First-principles data

Q: What does rev-vdW-DF2 give for the breakup of surface-bound CH3OH into adsorbed CH3 and OH fragments on the (110) face of molybdenum already carrying 1.7 C6H6 per square nanometer (A = 1.75 nm²) (remark: the program warned about an electronic state)?
A: The d(C–O) at the transition state for the bond being cleaved is 2.11 Å, the magnitude of the imaginary vibrational wavenumber at the saddle point, slab kept rigid is 403 cm-1, the net atomic Bader charges summed over the adsorbate in the transition state is -0.48 e and the ZPE correction to E_a,fwd is -0.16 eV.

Q: What does rev-vdW-DF2 give for the reaction CH2C(O)CHCCH* → CH2CCHCCH* + O* on Al/Ir-terminated IrAl(110) precovered with 11.7 Al per nm² (1.02 nm² cell)?
A: The d(C–O) at the transition state for the bond being cleaved is 1.97 Å, the magnitude of the imaginary vibrational wavenumber at the saddle point, slab kept rigid is 442 cm-1, the net atomic Bader charges summed over the adsorbate in the transition state is -3.28 e and the ZPE correction to E_a,fwd is -0.09 eV.

Task: estimate the rev-vdW-DF2 result for the reaction CHOH* → CH* + OH* on Al-terminated NiAl(100).
Answer: d(C–O) at the transition state for the bond being cleaved 1.74 Å, magnitude of the imaginary vibrational wavenumber at the saddle point, slab kept rigid 167 cm-1, net atomic Bader charges summed over the adsorbate in the transition state -1.76 e and ZPE correction to E_a,fwd -0.05 eV

Task: estimate the rev-vdW-DF2 result for decomposition of adsorbed COH to adsorbed OH and adsorbed atomic carbon on Al/Ru-terminated RuAl(110).
Answer: d(C–O) at the transition state for the bond being cleaved 1.80 Å, magnitude of the imaginary vibrational wavenumber at the saddle point, slab kept rigid 341 cm-1, net atomic Bader charges summed over the adsorbate in the transition state -1.09 e and ZPE correction to E_a,fwd -0.06 eV